Computed values

formula  symmetry  case  functional  theoretical band gap [eV]
B2 cobalt monosilicide  -  -4.5% (001) biaxial strain, out-of-plane dimension fixed  GW (G0W0@PBEsol)  0.00
trigonal PbBeZn2Se4  No. 156  -  DFT-HSE06  1.01